Relaxed structures from a DFT study of interstitial H near the interface of HfO2 on GaN(0001)

They can include metastable forms and reference structures, such as a clean host or a free molecule. Learned potentials proposed many of the starting structures, and made any amorphous part.

A periodic cell (Ga75H5Hf36N75O73, charge +1), relaxed in r2SCAN:
264
Lattice="11.4785 0 0 -0.4415 11.47 0 0.3635 -0.1144 23.3649" pbc="T T T"
N 8.939 2.596 0.022
N 5.784 3.334 0.042
N 6.703 0.417 0.079
N 2.565 3.953 0.086
N 10.985 4.706 0.124
N 4.884 6.373 0.127
N 1.819 6.997 0.122
N 10.23 7.875 0.11
N 0.974 10.237 0.122
N 0.545 1.571 0.161
N 8.011 5.63 0.247
N 6.995 8.638 0.206
N 4.142 9.334 0.235
N 9.307 10.921 0.343
N 3.657 0.954 0.368
Ga 4.381 4.541 0.702
Ga 0.543 8.413 0.715
Ga 8.468 0.844 0.775
Ga 10.717 2.901 0.798
Ga 7.545 3.778 0.757
Ga 1.261 5.236 0.799
Ga 9.841 6.095 0.812
Ga 8.807 9.077 0.76
Ga 2.771 10.582 0.787
Ga 5.379 1.605 0.886
Ga 2.228 2.179 0.882
Ga 6.637 6.85 0.944
Ga 3.525 7.57 0.912
Ga 5.837 10.088 0.859
Ga -0.36 11.374 1.001
N 8.463 0.758 2.744
N 7.576 3.805 2.731
N 4.447 4.556 2.7
N 0.512 8.377 2.71
N 8.879 9.126 2.741
N 5.374 1.529 2.809
N 2.263 2.244 2.817
N 10.672 2.991 2.769
N 1.359 5.301 2.755
N 9.779 6.087 2.765
N 6.667 6.845 2.844
N 3.571 7.604 2.825
N 5.822 9.966 2.801
N 2.722 10.653 2.768
N -0.378 11.405 2.89
Ga 6.712 0.266 3.434
Ga 3.603 0.968 3.412
Ga 8.9 2.527 3.408
Ga 5.801 3.324 3.392
Ga 2.7 4.042 3.399
Ga 11.083 4.786 3.408
Ga 8.024 5.574 3.423
Ga 4.89 6.315 3.425
Ga 1.79 7.087 3.41
Ga 10.222 7.878 3.388
Ga 7.127 8.653 3.423
Ga 4.053 9.406 3.411
Ga 0.975 10.125 3.436
Ga 9.302 10.908 3.419
Ga 0.499 1.742 3.462
N 5.815 3.301 5.345
N 6.709 0.231 5.372
N 3.607 0.98 5.359
N 0.502 1.754 5.4
N 8.906 2.52 5.37
N 2.713 4.053 5.359
N 11.095 4.807 5.371
N 8.02 5.582 5.374
N 4.917 6.341 5.371
N 1.814 7.099 5.367
N 10.219 7.872 5.355
N 7.135 8.638 5.374
N 4.051 9.394 5.363
N 0.955 10.146 5.386
N 9.328 10.918 5.37
Ga 8.469 0.733 6.018
Ga 5.379 1.505 5.972
Ga 2.281 2.257 5.984
Ga 10.665 3.035 6.037
Ga 7.582 3.797 5.999
Ga 4.484 4.558 5.992
Ga 1.38 5.318 6.01
Ga 9.784 6.094 6.016
Ga 6.687 6.857 6.009
Ga 3.586 7.616 5.996
Ga 0.494 8.368 6.025
Ga 8.899 9.14 6.025
Ga 5.814 9.914 6.002
Ga 2.726 10.665 5.997
Ga 11.097 11.43 6.001
N 5.4 1.49 7.912
N 2.292 2.257 7.929
N 4.505 4.558 7.937
N 5.814 9.91 7.949
N 2.727 10.669 7.942
N 11.545 -0.022 7.954
N 8.481 0.721 7.968
N 10.684 3.043 8.011
N 7.599 3.794 7.95
N 1.387 5.323 7.978
N 9.782 6.094 7.982
N 6.69 6.864 7.972
N 3.585 7.618 7.957
N 0.488 8.37 7.984
N 8.907 9.149 7.983
Ga 3.637 0.991 8.536
Ga 5.83 3.264 8.547
Ga 2.738 4.038 8.537
Ga 6.709 0.215 8.589
Ga 0.543 1.746 8.6
Ga 8.906 2.501 8.59
Ga 8.014 5.582 8.602
Ga 4.914 6.348 8.582
Ga 1.825 7.112 8.608
Ga 7.139 8.66 8.622
Ga 4.055 9.402 8.585
Ga 0.949 10.172 8.557
Ga 9.361 10.923 8.642
Ga 11.1 4.843 8.651
Ga 10.198 7.869 8.663
N 6.732 0.205 10.537
N 3.675 0.996 10.463
N 5.851 3.246 10.482
N 2.778 4.028 10.472
N 4.889 6.354 10.548
N 4.048 9.41 10.541
N 0.95 10.183 10.49
N 0.584 1.761 10.581
N 8.916 2.484 10.555
N 7.99 5.578 10.564
N 1.806 7.111 10.596
N 10.184 7.867 10.634
N 7.132 8.684 10.572
N 9.39 10.931 10.608
N 11.11 4.863 10.67
Ga 2.4 2.257 11.114
Ga 10.688 3.031 11.086
Ga 7.587 3.766 11.103
Ga 4.541 4.525 11.085
Ga 1.482 5.267 11.131
Ga 6.675 6.906 11.108
Ga 0.471 8.442 11.121
Ga 2.72 10.704 11.068
Ga 11.595 -0.036 11.234
Ga 8.473 0.684 11.191
Ga 5.425 1.481 11.176
Ga 3.576 7.653 11.176
Ga 5.789 9.942 11.242
Ga 9.699 6.115 11.36
Ga 8.882 9.164 11.353
O 10.629 2.836 12.936
O 4.843 4.242 12.91
O 2.105 5.255 12.934
H 8.829 9.255 12.905
O 2.518 10.99 12.855
O 5.441 1.242 12.988
O 2.583 2.353 13.003
O 7.635 3.692 12.999
O 6.418 6.961 12.952
O 0.618 8.624 12.999
O 0.362 0.045 13.103
O 8.378 0.657 13.111
O 3.391 7.887 13.063
O 5.663 9.947 13.11
O 9.207 6.192 13.153
Hf 0.723 1.897 13.918
Hf 1.558 7.039 13.852
Hf 6.473 5.155 13.969
Hf 3.927 0.793 14.131
Hf 8.913 2.477 14.053
Hf 5.138 8.08 14.162
Hf 3.41 4.345 14.327
Hf 1.219 10.185 14.338
O 4.744 6.079 14.587
Hf 6.857 11.127 14.555
O 11.441 6.003 14.659
O 6.809 9.031 15.001
O 1.909 0.819 15.149
O 1.52 3.4 15.128
Hf 9.457 6.174 15.092
O 3.074 10.43 15.155
O 10.559 1.702 15.264
O 9.238 4.053 15.307
O 4.006 2.5 15.427
O 2.436 5.903 15.378
O 5.55 0.346 15.545
O 7.683 1.691 15.496
O 7.449 6.198 15.529
O 1.467 8.267 15.466
O 5.98 4.067 15.634
O -0.136 10.188 15.836
O 8.511 10.771 15.89
O 4.314 8.393 16.099
Hf 0.717 4.915 16.235
O 9.676 7.957 16.271
Hf 10.698 0.216 16.649
Hf 5.961 2.215 16.614
Hf 7.84 8.952 16.673
Hf 2.503 2.2 16.948
Hf 2.935 7.187 16.937
Hf 4.16 10.379 16.859
O 10.099 5.409 17.107
Hf 6.407 5.434 17.235
O 4.485 5.8 17.202
Hf 0.008 8.606 17.221
O 6.176 10.136 17.204
Hf 9.366 3.373 17.282
O 2.421 4.295 17.292
O 0.879 6.567 17.449
O 0.871 1.148 17.573
O 7.434 3.615 17.606
O 11.539 3.59 17.595
O 3.585 0.577 17.658
O 6.987 7.371 17.822
O 2.071 8.99 17.829
O 4.483 2.934 18.04
O 9.83 1.519 18.052
H 8.871 6.199 18.137
O 10.531 10.21 18.203
O 6.122 0.991 18.332
O 8.09 9.6 18.708
Hf 3.666 4.75 18.802
O 4.375 9.926 18.897
Hf 11.042 5.695 19.041
O 3.121 6.83 19.008
O 8.841 6.07 19.098
O 10.936 7.719 19.125
Hf 11.597 2.238 19.166
O 5.786 5.045 19.224
Hf 6.315 10.668 19.199
O 2.312 2.662 19.297
Hf 4.313 1.308 19.534
O 10.092 3.752 19.512
Hf 7.652 7.669 19.737
Hf 2.836 8.953 19.703
Hf 9.591 10.518 19.954
O 1.452 5.132 20.223
O 11.361 0.605 20.334
O 2.222 10.685 20.385
O 8.318 0.226 20.454
O 6.317 9.022 20.531
O 5.521 2.619 20.631
O 5.653 0.189 20.75
O 9.034 8.642 20.836
O 1.36 7.932 20.929
O 3.848 4.729 20.975
Hf 6.122 4.496 21.096
O 10.415 5.864 21.113
O 3.96 7.875 21.146
O 0.251 2.958 21.215
O 7.921 3.52 21.212
O 6.848 6.512 21.217
Hf 10.839 7.897 21.326
O 11.038 9.928 21.328
O 2.924 1.496 21.363
Hf 2.209 3.331 21.41
Hf 2.599 6.465 21.401
Hf 7.041 1.422 21.524
Hf 9.989 3.927 21.614
Hf 1.395 -0.048 21.661
Hf 5.709 8.062 22.162
H 8.25 5.754 22.625
H 3.996 0.92 22.714
H 9.79 10.793 22.699

A periodic cell (Ga75H5Hf36N75O73, net moment 1 μB), relaxed in r2SCAN:
264
Lattice="11.4785 0 0 -0.4415 11.47 0 0.3635 -0.1144 23.3649" pbc="T T T"
N 8.936 2.589 0.018
N 5.799 3.304 0.049
N 6.704 0.406 0.089
N 2.605 3.903 0.15
N 10.97 4.698 0.127
N 4.893 6.354 0.135
N 1.816 7.027 0.125
N 10.227 7.881 0.115
N 0.974 10.245 0.118
N 0.544 1.568 0.167
N 8.014 5.624 0.249
N 6.996 8.629 0.216
N 4.148 9.325 0.247
N 3.661 0.932 0.373
N 9.306 10.915 0.354
Ga 4.391 4.516 0.706
Ga 1.293 5.237 0.716
Ga 0.552 8.417 0.711
Ga 8.467 0.838 0.774
Ga 10.716 2.897 0.793
Ga 7.548 3.769 0.756
Ga 9.846 6.095 0.812
Ga 8.8 9.073 0.768
Ga 2.772 10.568 0.783
Ga 5.378 1.586 0.895
Ga 2.241 2.162 0.89
Ga 6.635 6.845 0.945
Ga 3.517 7.554 0.902
Ga 5.841 10.077 0.858
Ga -0.358 11.369 1
N 8.465 0.753 2.75
N 7.579 3.798 2.736
N 4.457 4.545 2.711
N 1.362 5.294 2.728
N 0.511 8.375 2.713
N 5.374 1.518 2.82
N 2.262 2.225 2.834
N 10.673 2.983 2.771
N 9.781 6.084 2.768
N 6.671 6.837 2.85
N 3.576 7.593 2.825
N 8.879 9.121 2.75
N 5.825 9.958 2.808
N 2.724 10.643 2.772
N -0.378 11.398 2.894
Ga 6.714 0.257 3.437
Ga 3.603 0.957 3.417
Ga 8.903 2.523 3.408
Ga 5.805 3.315 3.395
Ga 2.696 4.037 3.38
Ga 11.096 4.783 3.389
Ga 8.027 5.567 3.423
Ga 4.892 6.306 3.424
Ga 1.79 7.072 3.393
Ga 10.226 7.873 3.387
Ga 7.127 8.645 3.425
Ga 4.054 9.394 3.406
Ga 0.977 10.119 3.436
Ga 9.304 10.903 3.42
Ga 0.5 1.734 3.464
N 6.712 0.225 5.377
N 3.611 0.973 5.368
N 0.501 1.748 5.406
N 8.907 2.516 5.374
N 5.818 3.294 5.351
N 2.715 4.048 5.354
N 11.098 4.803 5.364
N 8.022 5.576 5.378
N 4.92 6.334 5.375
N 1.816 7.093 5.362
N 10.221 7.867 5.358
N 7.137 8.631 5.379
N 4.054 9.386 5.364
N 0.956 10.141 5.39
N 9.329 10.913 5.373
Ga 8.472 0.728 6.019
Ga 5.383 1.5 5.975
Ga 2.283 2.254 5.98
Ga 10.667 3.033 6.034
Ga 7.584 3.792 6.002
Ga 4.484 4.551 5.99
Ga 1.383 5.312 6.003
Ga 9.789 6.087 6.014
Ga 6.688 6.85 6.01
Ga 3.586 7.608 5.992
Ga 0.498 8.36 6.021
Ga 8.902 9.134 6.025
Ga 5.815 9.908 6.002
Ga 2.729 10.658 5.997
Ga 11.099 11.424 6.002
N 5.403 1.488 7.917
N 2.294 2.253 7.929
N 4.505 4.553 7.939
N 2.729 10.663 7.942
N 11.547 -0.026 7.956
N 8.483 0.718 7.97
N 10.685 3.043 8.011
N 7.599 3.791 7.955
N 1.389 5.319 7.976
N 9.785 6.09 7.984
N 6.692 6.859 7.976
N 3.586 7.612 7.957
N 0.49 8.364 7.983
N 8.91 9.145 7.985
N 5.816 9.908 7.951
Ga 3.639 0.986 8.536
Ga 2.739 4.035 8.54
Ga 6.711 0.212 8.592
Ga 0.544 1.744 8.597
Ga 8.907 2.499 8.591
Ga 5.83 3.262 8.556
Ga 8.017 5.579 8.606
Ga 4.914 6.343 8.584
Ga 1.827 7.106 8.609
Ga 7.141 8.656 8.621
Ga 4.057 9.396 8.585
Ga 0.952 10.167 8.556
Ga 9.363 10.92 8.644
Ga 11.105 4.842 8.655
Ga 10.201 7.864 8.664
N 6.736 0.205 10.539
N 3.679 0.988 10.461
N 5.849 3.246 10.493
N 2.779 4.024 10.476
N 4.889 6.35 10.55
N 4.051 9.407 10.538
N 0.952 10.18 10.487
N 0.583 1.76 10.576
N 8.916 2.485 10.554
N 7.993 5.577 10.567
N 1.808 7.109 10.597
N 10.186 7.865 10.636
N 7.134 8.683 10.57
N 9.39 10.93 10.608
N 11.115 4.866 10.674
Ga 2.402 2.249 11.11
Ga 10.688 3.033 11.085
Ga 7.588 3.765 11.113
Ga 4.536 4.523 11.103
Ga 1.49 5.265 11.15
Ga 6.675 6.905 11.107
Ga 0.474 8.44 11.125
Ga 2.721 10.699 11.073
Ga 11.598 -0.037 11.229
Ga 8.476 0.688 11.198
Ga 5.426 1.477 11.185
Ga 3.579 7.652 11.18
Ga 5.791 9.941 11.24
Ga 9.701 6.114 11.37
Ga 8.884 9.163 11.354
O 10.624 2.852 12.931
O 4.837 4.257 12.927
O 2.136 5.271 12.942
O 6.417 6.971 12.948
H 8.832 9.252 12.904
O 2.528 10.969 12.861
O 5.447 1.234 12.997
O 2.593 2.314 12.988
O 7.64 3.702 13.006
O 0.614 8.626 12.999
O 0.37 0.047 13.089
O 8.379 0.67 13.112
O 3.393 7.904 13.061
O 5.664 9.954 13.103
O 9.2 6.193 13.161
Hf 0.724 1.91 13.902
Hf 1.565 7.046 13.853
Hf 6.482 5.169 13.965
Hf 3.914 0.8 14.131
Hf 8.92 2.485 14.08
Hf 5.136 8.101 14.167
Hf 1.206 10.194 14.343
Hf 3.448 4.369 14.391
O 11.442 6.015 14.647
O 4.758 6.116 14.597
Hf 6.839 11.154 14.552
O 6.803 9.046 15.005
O 1.517 3.436 15.069
Hf 9.463 6.183 15.105
O 1.889 0.834 15.152
O 10.561 1.674 15.222
O 3.049 10.457 15.178
O 9.255 4.053 15.339
O 3.986 2.491 15.442
O 2.439 5.935 15.385
O 7.646 1.706 15.478
O 7.455 6.179 15.527
O 1.461 8.291 15.466
O 5.533 0.354 15.551
O 5.905 4.088 15.617
O 11.317 10.201 15.829
O 8.489 10.798 15.883
O 4.303 8.425 16.095
Hf 0.716 4.915 16.222
O 9.661 7.97 16.267
Hf 10.681 0.237 16.649
Hf 5.932 2.225 16.635
Hf 7.833 8.988 16.681
Hf 2.915 7.237 16.945
Hf 4.151 10.404 16.877
Hf 2.475 2.18 16.962
O 10.122 5.434 17.115
O 2.424 4.276 17.242
Hf 6.37 5.461 17.219
O 4.449 5.83 17.194
Hf -0.002 8.634 17.227
O 6.166 10.153 17.211
Hf 9.348 3.42 17.35
O 0.877 6.587 17.433
O 11.539 3.538 17.514
O 0.85 1.117 17.579
O 7.391 3.636 17.579
O 3.569 0.585 17.686
O 6.981 7.391 17.809
O 2.048 9.016 17.856
O 9.801 1.546 18.039
O 4.46 2.947 18.062
H 8.86 6.241 18.148
O 10.5 10.229 18.198
O 6.1 0.997 18.33
O 8.073 9.627 18.716
Hf 3.625 4.766 18.779
O 4.373 9.916 18.902
Hf 11.064 5.747 19.029
O 3.117 6.869 19.006
O 8.828 6.092 19.106
O 10.912 7.76 19.111
Hf 11.61 2.271 19.159
O 5.78 5.077 19.196
Hf 6.296 10.692 19.213
O 2.268 2.635 19.271
O 10.094 3.796 19.468
Hf 4.258 1.33 19.59
Hf 7.64 7.697 19.732
Hf 2.839 8.961 19.743
O 1.454 5.119 20.008
Hf 9.583 10.554 19.959
O 11.372 0.633 20.316
O 2.263 10.734 20.402
O 8.311 0.254 20.462
O 6.304 9.034 20.541
O 5.536 2.628 20.623
O 5.642 0.208 20.766
O 9.019 8.675 20.836
O 3.862 4.724 20.915
O 1.315 7.969 20.919
Hf 6.093 4.523 21.059
O 10.467 5.887 21.108
O 0.215 2.994 21.203
O 7.918 3.548 21.203
O 6.852 6.521 21.208
O 3.945 7.868 21.179
Hf 2.511 6.431 21.347
Hf 10.819 7.937 21.34
O 11.028 9.973 21.335
O 2.929 1.566 21.387
Hf 2.168 3.463 21.431
Hf 7.032 1.452 21.54
Hf 9.979 3.958 21.61
Hf 1.411 0.012 21.659
Hf 5.682 8.047 22.156
H 8.233 5.748 22.628
H 3.989 0.924 22.719
H 9.8 10.78 22.711

A periodic cell (Ga75H5Hf36N75O73, charge -1), relaxed in r2SCAN:
264
Lattice="11.4785 0 0 -0.4415 11.47 0 0.3635 -0.1144 23.3649" pbc="T T T"
N 8.925 2.603 0.129
N 5.761 3.369 0.147
N 4.901 6.401 0.129
N 10.278 7.861 0.057
N 1.012 10.27 0.121
N 6.731 0.431 0.151
N 0.59 1.651 0.209
N 2.585 3.995 0.206
N 10.961 4.721 0.25
N 1.877 7.074 0.231
N 7.051 8.655 0.206
N 4.195 9.366 0.24
N 8.01 5.635 0.27
N 9.352 10.95 0.32
N 3.659 0.997 0.355
Ga 0.564 8.44 0.687
Ga 8.878 9.081 0.695
Ga 8.493 0.842 0.821
Ga 7.519 3.799 0.81
Ga 4.377 4.587 0.752
Ga 1.26 5.303 0.813
Ga 9.837 6.133 0.829
Ga 2.816 10.605 0.759
Ga 5.383 1.626 0.903
Ga 2.259 2.224 0.94
Ga 10.727 2.923 0.862
Ga 6.647 6.872 0.938
Ga 3.588 7.64 0.919
Ga 5.867 10.092 0.854
Ga -0.312 11.427 0.96
N 0.512 8.412 2.712
N 8.898 9.153 2.711
N 8.474 0.771 2.78
N 5.376 1.546 2.832
N 10.671 3.008 2.827
N 7.573 3.828 2.778
N 4.45 4.594 2.753
N 1.356 5.335 2.791
N 9.771 6.123 2.793
N 6.672 6.872 2.845
N 3.594 7.64 2.848
N 5.84 9.987 2.811
N 2.739 10.684 2.761
N 2.275 2.265 2.87
N -0.369 11.433 2.869
Ga 6.716 0.283 3.44
Ga 3.612 0.986 3.427
Ga 8.896 2.547 3.424
Ga 5.794 3.345 3.405
Ga 2.695 4.078 3.408
Ga 11.079 4.818 3.405
Ga 8.021 5.603 3.429
Ga 4.899 6.352 3.436
Ga 1.8 7.124 3.388
Ga 10.23 7.913 3.377
Ga 7.148 8.68 3.398
Ga 4.068 9.437 3.405
Ga 0.984 10.155 3.409
Ga 9.322 10.922 3.405
Ga 0.504 1.754 3.471
N 6.7 0.256 5.386
N 3.605 1 5.375
N 0.49 1.766 5.411
N 8.887 2.538 5.382
N 5.803 3.316 5.359
N 2.702 4.071 5.37
N 11.082 4.825 5.376
N 8.005 5.602 5.379
N 4.915 6.365 5.382
N 1.811 7.124 5.359
N 10.21 7.902 5.351
N 7.133 8.663 5.359
N 4.05 9.422 5.365
N 0.951 10.175 5.37
N 9.322 10.94 5.364
Ga 11.529 -0.029 5.995
Ga 8.462 0.752 6.016
Ga 5.37 1.527 5.987
Ga 2.268 2.274 5.976
Ga 10.645 3.047 6.022
Ga 7.567 3.817 5.998
Ga 4.473 4.58 5.978
Ga 1.37 5.341 5.988
Ga 9.772 6.12 5.991
Ga 6.683 6.888 5.996
Ga 3.58 7.641 5.98
Ga 0.491 8.395 5.994
Ga 8.888 9.166 6.014
Ga 5.813 9.934 5.994
Ga 2.718 10.685 5.986
N 11.516 -0.018 7.948
N 5.372 1.518 7.937
N 2.258 2.261 7.921
N 7.569 3.812 7.949
N 4.481 4.574 7.916
N 9.759 6.116 7.949
N 3.574 7.636 7.942
N 0.477 8.391 7.949
N 5.802 9.933 7.944
N 2.707 10.687 7.928
N 8.458 0.745 7.969
N 10.637 3.04 7.991
N 1.369 5.328 7.957
N 6.678 6.893 7.952
N 8.876 9.175 7.971
Ga 3.601 1.002 8.536
Ga 2.724 4.038 8.51
Ga 4.909 6.357 8.547
Ga 0.933 10.187 8.54
Ga 6.691 0.237 8.584
Ga 0.502 1.753 8.576
Ga 8.861 2.522 8.609
Ga 5.801 3.305 8.555
Ga 11.064 4.839 8.582
Ga 7.992 5.604 8.572
Ga 1.806 7.124 8.562
Ga 10.182 7.896 8.609
Ga 7.116 8.677 8.629
Ga 4.039 9.427 8.56
Ga 9.327 10.944 8.645
N 2.753 3.999 10.442
N 6.698 0.246 10.529
N 3.614 1 10.469
N 0.51 1.756 10.547
N 5.8 3.314 10.495
N 7.974 5.6 10.514
N 4.898 6.343 10.49
N 1.783 7.101 10.541
N 4.029 9.435 10.504
N 0.929 10.194 10.468
N 8.836 2.514 10.589
N 11.053 4.832 10.564
N 10.167 7.897 10.554
N 7.091 8.697 10.587
N 9.33 10.953 10.607
Ga 1.404 5.243 10.984
Ga 5.379 1.531 11.108
Ga 2.303 2.239 11.097
Ga 10.631 3.026 11.072
Ga 7.525 3.84 11.144
Ga 4.48 4.566 11.117
Ga 6.667 6.892 11.118
Ga 3.589 7.642 11.065
Ga 0.448 8.444 11.077
Ga 2.689 10.697 11.081
Ga 11.55 -0.048 11.216
Ga 9.712 6.13 11.227
Ga 5.758 9.993 11.227
Ga 8.424 0.705 11.251
Ga 8.866 9.164 11.34
O 1.816 5.064 12.78
O 5.387 1.528 12.913
O 10.502 2.761 12.923
O 3.552 7.699 12.895
O 0.621 8.567 12.925
H 8.865 9.222 12.882
O 2.579 10.916 12.895
O 2.344 2.233 13.017
O 4.583 4.427 13.006
O 9.357 6.17 12.996
O 6.452 6.877 12.958
O 0.311 -0.037 13.055
O 7.477 3.847 13.057
O 5.584 10.159 13.094
O 8.315 0.723 13.184
Hf 1.624 6.962 13.641
Hf 0.459 1.754 14.036
Hf 8.77 2.628 13.984
Hf 5.301 8.277 13.999
Hf 4.082 0.74 14.079
Hf 2.941 3.977 14.124
Hf 6.16 5.206 14.202
Hf 1.262 10.075 14.383
O 0.041 6.097 14.638
Hf 7.036 11.157 14.806
Hf 9.466 6.164 14.92
O 4.873 6.493 14.941
O 7.017 9.1 14.88
O 2.093 8.279 15.003
O 2.518 5.667 15.14
O 1.215 3.318 15.178
O 3.716 2.35 15.332
O 9.382 4.039 15.31
O 2.955 10.729 15.34
O 1.277 0.531 15.375
O 10.373 1.634 15.396
O 5.63 0.486 15.521
O 7.795 1.763 15.631
O 7.52 5.977 15.59
O 9.508 8.035 15.729
O 5.76 4.054 15.837
O 4.573 8.731 15.806
O 0.002 9.669 15.913
O 8.723 10.765 15.955
Hf 0.703 5.061 16.315
Hf 3.307 7.217 16.401
Hf 11.098 -0.03 16.658
Hf 7.916 8.926 16.702
Hf 5.939 2.239 16.817
Hf 4.189 10.378 16.938
Hf 2.546 2.185 17.04
Hf 9.275 2.695 16.973
O 10.381 6.024 16.952
O 1.281 6.873 17.046
O 6.292 10.313 17.098
Hf 11.046 8.063 17.214
O 2.319 4.233 17.29
Hf 6.553 5.448 17.41
O 4.521 5.916 17.412
O 7.497 3.425 17.57
O 10.991 3.768 17.638
O 2.865 8.854 17.649
O 0.897 1.305 17.735
O 3.55 0.528 17.799
O 6.759 7.543 17.786
H 9.186 7.896 18.02
O 9.907 1.143 18.096
O 4.297 2.815 18.096
O 10.725 9.975 18.23
O 6.189 1.05 18.462
O 8.161 9.753 18.659
Hf 3.609 4.754 18.843
O 8.22 5.735 18.774
Hf 10.117 5.393 18.925
O 4.51 10.144 19.015
O 5.72 4.782 19.225
O 11.129 7.163 19.18
Hf 6.469 10.728 19.203
Hf 11.5 2.323 19.302
O 2.925 6.59 19.384
O 1.887 3.238 19.498
Hf 7.767 7.642 19.584
Hf 2.991 8.801 19.639
Hf 4.343 0.928 19.735
O 9.865 3.517 19.745
Hf 9.711 10.509 19.887
O 11.508 0.563 20.314
O 2.409 10.639 20.32
O 8.426 0.243 20.52
O 6.536 9.023 20.478
O 9.241 8.553 20.613
O 5.505 2.458 20.769
O 5.798 0.053 20.902
O 3.838 4.651 21.028
O 1.524 8.061 20.988
Hf 6.033 4.385 21.118
O 9.957 5.807 21.059
O 6.822 6.483 21.107
O 4.141 7.996 21.092
O 2.86 1.5 21.186
Hf 11.011 7.703 21.178
O 7.843 3.456 21.349
O 1.244 5.272 21.332
O 11.136 9.822 21.253
O 11.561 2.857 21.375
Hf 2.745 6.464 21.506
Hf 7.125 1.39 21.588
Hf 2.019 3.392 21.577
Hf 1.063 11.295 21.564
Hf 9.891 3.896 21.769
Hf 5.856 8.057 22.058
H 8.263 5.747 22.641
H 3.993 1.01 22.706
H 9.804 10.868 22.672
